Simulation summary

Q: What does ωB97X-D3(BJ) give for gaseous Sb(SMe)3⁺ (doublet, cation of: tris(methanethiolato)antimony)?
A: The shortest Sb–S bond length (central atom to ligand) is 2.340 Å, the maximum centre-to-ligand Sb–S distance is 2.451 Å, the min ∠S-Sb-S is 69 ° and the maximum S-Sb-S angle is 99 °.